r2SCAN on r2SCAN+rVV10 geometries gives a Cl atom (bonded to 2 Zn of the surface) of reacted SiH2Cl2 (split into ClFH2Si (with F from the slab, with no bond to the surface) and Cl (on Zn)) on fluorinated wurtzite ZnO(10-10), with 11.9 F per nm² (coverage 0.75 per nm²) (remark: the surface is metastable, as it has a lower form; other products may be lower) a ground-state Bader charge of Cl of -0.59 e, a Bader charge on Cl in the core-hole state, including the charge of the hole of 0.08 e and a Bader electrons gained by the adsorbate upon core-hole creation (overestimates the charge transfer) of 0.31.
r2SCAN on r2SCAN+rVV10 geometries gives a Cl atom (bonded to Cl, and to Ga of the surface) of intact adsorbed Cl2 on bare In0.5Ga0.5As(110) (coverage 0.69 per nm²) (remark: the alloy is an ordered stand-in; at best metastable, as a reacted form is lower; less sure, as electrons probably drifted into a level that the hole pulls down) a Bader charge on Cl in the core-hole state, including the charge of the hole of 0.09 e and a Bader electrons gained by the adsorbate upon core-hole creation (overestimates the charge transfer) of 0.65.
r2SCAN on r2SCAN+rVV10 geometries predicts that a Cl atom (bonded to 2 F, and to O of the surface) of intact adsorbed ClF3 on hydroxylated anatase TiO2 (001) facet with 4.7 singly coordinated OH groups per nm² (coverage 0.78 × 10¹⁴ cm⁻²) (remark: the real surface's full reconstruction is left out; partly dissociated, with a bond stretched by over 18%; less sure, as electrons probably drifted into a level that the hole pulls down) has a Bader charge on Cl in the core-hole state, including the charge of the hole of 1.04 e and a Bader electrons gained by the adsorbate upon core-hole creation (overestimates the charge transfer) of 0.80.
r2SCAN on r2SCAN+rVV10 geometries gives a Cl atom (bonded to Mo, and to Hf of the surface; accepting an H bond from O) of intact adsorbed MoO2Cl2 on hydroxylated (001) surface of monoclinic HfO2 with 7.6 bridging OH groups per nm² (coverage 0.95 × 10¹⁴ cm⁻²) a ground-state Bader charge of Cl of -0.66 e, a Bader charge on Cl in the core-hole state, including the charge of the hole of 0.03 e and a Bader electrons gained by the adsorbate upon core-hole creation (overestimates the charge transfer) of 0.19.
r2SCAN on r2SCAN+rVV10 geometries predicts that a Cl atom (bonded to Ir of the surface) of reacted MoCl5 (split into Cl4Mo (on Ir and O) and Cl (on Ir)) on 0.25 ML O(fcc)/Ir(111)-(2×2) (coverage 0.98 × 10¹⁴ cm⁻²) (remark: other products may be lower) has a ground-state Bader charge of Cl of -0.36 e, a Bader charge on Cl in the core-hole state, including the charge of the hole of 0.07 e and a Bader electrons gained by the adsorbate upon core-hole creation (overestimates the charge transfer) of 0.66.
r2SCAN on r2SCAN+rVV10 geometries gives a Cl atom (bonded to W; one of 3 alike) of intact adsorbed WCl5 on α-cristobalite SiO2(101) surface with 4.9 single silanol groups per nm² (coverage 0.61 × 10¹⁴ cm⁻²) a ground-state Bader charge of Cl of -0.47 e.
DFT (r2SCAN) gives one Cl atom captured by the Si monovacancy in IrSi (iridium monosilicide) [Pnma, orthorhombic] (Cl adjacent to 6 Ir and 2 Si) a Bader charge on Cl of -0.40 e and a volume of the Cl atom's Bader basin of 15.1 Å^3.
r2SCAN on r2SCAN+rVV10 geometries gives a Cl atom (in Cl3Ti; bonded to Ti; accepting an H bond from O; Cl-Ti 2.29 Å; one of 2 alike) of the adsorbed product of the step O-H* + TiCl4 → O-TiCl3* + HCl on hydroxylated MgO(111) (13.1 bridging OH/nm²) (coverage 1.09 × 10¹⁴ cm⁻²) (remark: the product may have lower forms) a ground-state Bader charge of Cl of -0.61 e, a Bader charge on Cl in the core-hole state, including the charge of the hole of 0.07 e and a Bader electrons gained by the adsorbate upon core-hole creation (overestimates the charge transfer) of 0.24.
r2SCAN on r2SCAN+rVV10 geometries predicts that a Cl atom (bonded to Si; Cl-Si 2.21 Å) of intact adsorbed Si2Cl6 on bare m-ZrO2(-111) surface (coverage 0.75 × 10¹⁴ cm⁻²) (remark: at best metastable, as a reacted form is lower) has a ground-state Bader charge of Cl of -0.71 e, a Bader charge on Cl in the core-hole state, including the charge of the hole of 0.01 e and a Bader electrons gained by the adsorbate upon core-hole creation (overestimates the charge transfer) of 0.15.